DFT results

HfNF (space group R-3m, no. 166), (0001) slab / r2SCAN+rVV10 / ionization potential 6.3 eV
thallium hexafluoroaluminate (Tl3AlF6) (space group I4/m, no. 87), (101) slab / r2SCAN+rVV10 / ionization potential 6.2 eV
LiOH (space group P-3m1), (0001) surface / r2SCAN+rVV10 / ionization potential 4.7 eV
yttrium fluoride (YF3) (space group P6_3/m, no. 176), (10-10) slab / r2SCAN / ionization potential 9.5 eV
CaYCuCl6 (space group C2), (001) surface / r2SCAN+rVV10 / ionization potential 6.0 eV
silicon nitride imide (Si2N3H) (space group Cmc2_1, no. 36), (110) slab / r2SCAN+rVV10 / ionization potential 6.7 eV
KTaN2 (space group P4/nmm, no. 129), (001) slab / r2SCAN+rVV10 / ionization potential 3.0 eV
wurtzite boron phosphide (space group P6_3mc, no. 186), (11-20) slab / r2SCAN / ionization potential 5.6 eV
AlAsO4 (space group I41md), (100) surface / r2SCAN+rVV10 / ionization potential 8.2 eV
SrZrN2 (space group R-3m, no. 166), (10-14) slab / r2SCAN+rVV10 / ionization potential 3.0 eV
Tl2Si4O9 (space group C2, no. 5), (001) slab / r2SCAN+rVV10 / ionization potential 5.5 eV
cubic rubidium antimonide, (111) slab / r2SCAN+rVV10 / ionization potential 2.0 eV [measured: Rb3Sb (P63/mmc): ionisation energy = 2.2 eV (film, effective photoemission threshold of photocathode)]